Calculated properties

* trimethylsilylated α-cristobalite SiO<sub>2</sub>(101) (2.4 OSiMe3/nm², 2.4 OH/nm²), C atom (in a molecule with no bond to the surface; bonded to H, N and C; one of 2 alike) of intact adsorbed pyridine, coverage 0.61 per nm²: HSE06 ΔSCF on r2SCAN+rVV10 geometries (remark: its lab check passed, but had no case like this; one of several forms of this termination) carbon 1s ionisation energy referred to the adsorbate-free surface's vacuum level after calibration against a single measured line 290.97 eV